Computed values

orthorhombic CsI3 in Pnma, No. 62, (111) facet by r²SCAN+rVV10 → surface formation energy 0.21 J m-2
tetragonal MgIn2Te4 in I-4, No. 82, (101) facet by r2SCAN meta-GGA → surface formation energy 0.37 J m-2
tetragonal NiZn4 in I4/m, No. 87, (121) facet, NM calculation by r2SCAN meta-GGA → surface formation energy 1.05 J m-2
orthorhombic ordered Zr0.5Ti0.5Si in Pmn2_1, No. 31, (120) facet by r2SCAN meta-GGA → surface formation energy 1.57 J m-2
hexagonal HfBe5 in P6/mmm, No. 191, (21-32) facet by r2SCAN meta-GGA → surface formation energy 2.87 J m-2
orthorhombic SrV2O5 in Pmmn, No. 59, (111) facet by r2SCAN meta-GGA → surface formation energy 0.84 J m-2
tetragonal NaCuTe in P4/nmm, No. 129, (111) facet by r2SCAN meta-GGA → surface formation energy 0.25 J m-2
TaMo4Si3 in I4/mcm, (112) surface by r2SCAN meta-GGA → surface formation energy 2.36 J m-2
orthorhombic Y3AgN in Imma, No. 74, (112) facet by r2SCAN meta-GGA → surface formation energy 1.29 J m-2
tetragonal ScPt2In7 in I4/mmm, No. 139, (001) facet by r2SCAN meta-GGA → surface formation energy 0.88 J m-2
monoclinic Sr2Ti6O13 in C2/m, No. 12, (20-1) facet by r2SCAN meta-GGA → surface formation energy 0.83 J m-2
orthorhombic CuGeON in Pmc2_1, No. 26, (111) facet by r²SCAN+rVV10 (remark: may be polar) → surface formation energy 1.51 J m-2